Computed values

r2SCAN predicts that Al incorporated on the Ga sublattice in H₃GaNF₃ (#5) (1 of 6 replaced) (remark: doubtful: the cells may differ in a second way, such as a distortion that only some of them made, so their differences needn't come from the stated change) has an a of 5.332 Å, a b lattice parameter of 9.880 Å, a lattice constant c of 5.321 Å and a relative change in mean atomic volume of -2.481 %.

r2SCAN predicts that Ta incorporated on the W sublattice in cubic double perovskite Ba₂ZnWO₆ (1 of 4 replaced) has an a of 8.144 Å, a ⟨dNN⟩ (dopant site, 6-fold coordination) of 1.996 Å and a relative change in mean atomic volume of 0.256 %.

r2SCAN gives Pd incorporated on the Ag sublattice in AuAg₂ (#139) (1 of 18 replaced) an a of 2.891 Å, a lattice constant c of 12.35 Å, a ⟨dNN⟩ (dopant site, 12-fold coordination) of 2.883 Å and a relative change in mean atomic volume of -0.732 %.

r2SCAN gives Br substituting for Se (site 2 of 2) in SnSSe (R3m) (1 in 8) an a of 7.586 Å, a lattice constant c of 18.55 Å, a ⟨dNN⟩ (dopant site, 3-fold coordination) of 2.925 Å and a relative change in mean atomic volume of 0.681 %.

r2SCAN predicts that Sn incorporated on the Si sublattice (next to 2 Fe and 7 Zr) in Zr₃Fe₂Si₃ (#63) (1 of 18 replaced) has an a of 3.872 Å, a b lattice parameter of 10.01 Å, a lattice constant c of 13.00 Å, a ⟨dNN⟩ (dopant site, 9-fold coordination) of 2.850 Å and a relative change in mean atomic volume of 1.235 %.

PBEsol predicts that CrRu₅ (#8) has an a of 9.604 Å, a b lattice parameter of 2.676 Å, a lattice constant c of 6.257 Å, a density of 11.85 g/cm³, an average nearest-neighbor distance ⟨dNN⟩ of 2.584 Å and a ∠(a, c) of the conventional cell of 103.6 degrees.

r2SCAN gives Si incorporated on the Ge sublattice in Cu₂CdGeS₄ (#121) (1 of 4 replaced) an a of 5.491 Å, a lattice constant c of 10.41 Å, a ⟨dNN⟩ (dopant site, 4-fold coordination) of 2.151 Å and a relative change in mean atomic volume of -0.864 %.

r2SCAN gives Ti incorporated on the Ru sublattice in fcc RuH (1 of 16 replaced) an a of 3.975 Å, a ⟨dNN⟩ (dopant site, 6-fold coordination) of 2.045 Å and a relative change in mean atomic volume of 0.419 %.

HSE06 predicts that Rh incorporated on the Mg sublattice in zincblende MgSe (12.5% Rh-doped) has an a of 5.940 Å, a ⟨dNN⟩ (dopant site, 4-fold coordination) of 2.547 Å and a relative change in mean atomic volume of -0.684 %.

r2SCAN predicts that B8 AlAs has an a of 3.761 Å and a lattice constant c of 5.902 Å.

r2SCAN predicts that Zr₂Pd₂Cu₂GaAl (#115) has an a of 4.454 Å and a lattice constant c of 6.351 Å.

r2SCAN predicts that W incorporated on the Zr sublattice (14-fold site) in Zr₆IrTe₂ (#157) (1 of 18 replaced) has an a of 7.743 Å, a lattice constant c of 3.722 Å, a ⟨dNN⟩ (dopant site, 2-fold coordination) of 2.607 Å and a relative change in mean atomic volume of -1.511 %.

HSE06 gives RbK₂H₂F (#139) an a of 4.015 Å, a lattice constant c of 16.99 Å, a density of 2.239 g/cm³, an average nearest-neighbor distance ⟨dNN⟩ of 2.811 Å and a separation of the closest pair of atoms of 2.800 Å.

r2SCAN gives Te incorporated on the As sublattice (next to 3 B and 1 In) in InB₅P₃As₃ (#8) (1 of 9 replaced) an a of 11.14 Å, a b lattice parameter of 3.309 Å, a lattice constant c of 10.74 Å, a ⟨dNN⟩ (dopant site, 4-fold coordination) of 2.694 Å and a relative change in mean atomic volume of 4.774 %.

r2SCAN predicts that TiTaFeCo (F-43m) has an a of 6.048 Å.

r2SCAN gives Sn incorporated on the P sublattice (site 2 of 5) in Ga₅AlP₅Sb (#25) (20% Sn-doped) an a of 3.927 Å, a b lattice parameter of 3.978 Å, a lattice constant c of 17.58 Å, a ⟨dNN⟩ (dopant site, 4-fold coordination) of 2.639 Å and a relative change in mean atomic volume of 5.925 %.

r2SCAN gives Rh incorporated on the Ti sublattice in gamma TiAl (12.5% Rh-doped) an a of 2.822 Å, a lattice constant c of 3.954 Å, a ⟨dNN⟩ (dopant site, 12-fold coordination) of 2.796 Å and a relative change in mean atomic volume of -1.913 %.

r2SCAN predicts that Si substituting for P in FePS (P21/c) (25% Si) has an a of 5.544 Å, a b lattice parameter of 5.526 Å, a lattice constant c of 5.570 Å, a ⟨dNN⟩ (dopant site, 4-fold coordination) of 2.299 Å and a relative change in mean atomic volume of 1.890 %.

r2SCAN predicts that Mg₆CuZn (#139) has an a of 4.506 Å, a lattice constant c of 15.25 Å, a density of 2.947 g/cm³, an average nearest-neighbor distance ⟨dNN⟩ of 2.860 Å and a separation of the closest pair of atoms of 2.761 Å.

r2SCAN predicts that CrRh3 (Pm-3m) has an a of 3.787 Å.

r2SCAN predicts that Ir incorporated on the Co sublattice (site 1 of 2) in C14 NbCo₂ (#194) (1 of 24 replaced) has an a of 4.794 Å, a lattice constant c of 7.958 Å, a ⟨dNN⟩ (dopant site, 6-fold coordination) of 2.504 Å and a relative change in mean atomic volume of 0.790 %.

HSE06 gives CuAlSeTe (#24) an a of 5.846 Å, a b lattice parameter of 5.877 Å, a lattice constant c of 11.49 Å, a density of 4.998 g/cm³, an average nearest-neighbor distance ⟨dNN⟩ of 2.480 Å and an average distance between Al and its 4 nearest neighbours of 2.514 Å.

r2SCAN gives CoAgCu₄ (#99) an a of 2.603 Å and a lattice constant c of 10.98 Å.

r2SCAN gives ScPdIn₂ (#12) an a of 6.389 Å, a b lattice parameter of 6.389 Å, a lattice constant c of 8.543 Å, a density of 7.824 g/cm³, an average nearest-neighbor distance ⟨dNN⟩ of 2.890 Å and a ∠(a, c) of the conventional cell of 111.9 degrees.